Cu, (1 1 1) facet, 8.3 Å thick
functional: LDA
remark: doubtful: it includes the strain energy of another functional's geometry
surface energy per unit area: 1.80 J m-2
experiment: Cu (Fm-3m): mean surface energy = 1.67 J/m² (solid-vapour, used for boundary data at 1065 C)

MgCd4ZnSe6 (Pm)
functional: BLYP
electron effective mass m*: 0.10 m_e